When MgZn2-type ZrTc2 is calculated with r2SCAN meta-GGA, the resistivity times mean free path along worst axis is 12.3 ×10⁻¹⁶ Ω m².

We ran r2SCAN meta-GGA on VMnCAs [P-3m1] and found that its resistivity times mean free path along worst axis is 27.2 ×10⁻¹⁶ Ω m².

We ran r2SCAN meta-GGA on Mg2Pt5Sb [Pbam] and found that its resistivity times mean free path along worst axis is 19.3 ×10⁻¹⁶ Ω m².

When Y2MgAu4Zn3 [P-4m2] is calculated with r2SCAN meta-GGA, the resistivity times mean free path along worst axis is 18.5 ×10⁻¹⁶ Ω m².

When Ir3PtCu2B3 [Amm2] is calculated with r2SCAN meta-GGA, the resistivity times mean free path along worst axis is 30.8 ×10⁻¹⁶ Ω m².

We ran r2SCAN meta-GGA on MnRh6Cu [P4/mmm] and found that its resistivity times mean free path along worst axis is 8.00 ×10⁻¹⁶ Ω m².

We ran r2SCAN meta-GGA on Y6MnGa2 [P-62m] and found that its resistivity times mean free path along worst axis is 89.6 ×10⁻¹⁶ Ω m² and its spin polarisation of current is 1 %.

When V12Co [R-3m] is calculated with r2SCAN meta-GGA, the resistivity times mean free path along worst axis is 19.6 ×10⁻¹⁶ Ω m² and the spin polarisation of current is -3 %.

We ran r2SCAN meta-GGA on Ta4Nb3Zn [P4/mmm] and found that its resistivity times mean free path along worst axis is 16.4 ×10⁻¹⁶ Ω m².

We ran r2SCAN meta-GGA on La3Mg2Ag [Cmmm] and found that its resistivity times mean free path along worst axis is 27.8 ×10⁻¹⁶ Ω m².

We ran r2SCAN meta-GGA on Sr2MgPd4Zn3 [P-4m2] and found that its resistivity times mean free path along worst axis is 22.2 ×10⁻¹⁶ Ω m².

When ScCuZn [P-62m] is calculated with r2SCAN meta-GGA, the resistivity times mean free path along worst axis is 15.8 ×10⁻¹⁶ Ω m².